## orthorhombic Mo3 Nb2 Ti1 (space group Amm2)
PBEsol results
V/N: 16.0 Å^3/atom

## In3PAs2 (space group Pmm2)
r2SCAN results
V/N: 27.5 Å^3/atom

## orthorhombic Ga1 P1 Sc2 (space group Cmcm)
HSE06 results
V/N: 19.5 Å^3/atom

## tetragonal As1 Cu1 Pd1 S1 (space group P4/nmm)
HSE06 results
V/N: 21.1 Å^3/atom